Simulation summary

β-Si3N4(0001) with respective NH2 and NH surface densities of 6.0 and 6.0 nm⁻², reaction N-Zr(NEtMe)3* + N2H4 → N-Zr(NEtMe)2(NHNH2)* + HNEtMe (co-reactant's ligand exchange; following N-H* + Zr(NEtMe)4 → N-Zr(NEtMe)3* + HNEtMe; the grafted Zr is bonded to one NH and one NH2 of the surface), simulation cell of area 1.50 nm² / r2SCAN+rVV10 / TS bond length of the new H-N bond: 1.26 Å / TS bond length of the new Zr-N bond: 2.40 Å / saddle-point distance R(N···H) of the bond broken in the reaction: 1.32 Å / saddle-point distance R(Zr···N) of the bond broken in the reaction: 2.37 Å / lower bound on the imaginary frequency of the transition state: 1013 cm^-1
hydroxylated α-Al2O3(0001), with 15.3 bridging OH per nm², reaction O-Zr(NEtMe)3* + H2O → O-Zr(NEtMe)2(OH)* + HNEtMe (co-reactant's ligand exchange; following O-H* + Zr(NEtMe)4 → O-Zr(NEtMe)3* + HNEtMe; the grafted Zr is bonded to one O and two OH of the surface), 1.37 nm² cell / r2SCAN+rVV10 (remark: the saddle covers only part of the step) / TS bond length of the new H-N bond: 1.11 Å / TS bond length of the new Zr-O bond: 3.17 Å / saddle-point distance R(O···H) of the bond broken in the reaction: 1.46 Å / saddle-point distance R(Zr···N) of the bond broken in the reaction: 2.40 Å
TiN(111), with a full layer of NH in the places of the next N, reaction N-H* + SiH2(NEt2)2 → N-SiH2(NEt2)* + HNEt2 (first ligand exchange), 0.93 nm² cell / r2SCAN+rVV10 (remark: crowded by its periodic images) / transition-state interatomic distance of the H–N bond made in the reaction: 1.33 Å / transition-state interatomic distance of the Si–N bond made in the reaction: 1.87 Å / R(N-H) in the transition-state geometry, bond broken: 1.26 Å / R(Si-N) in the transition-state geometry, bond broken: 1.92 Å / lower bound on the imaginary frequency of the transition state: 900 cm^-1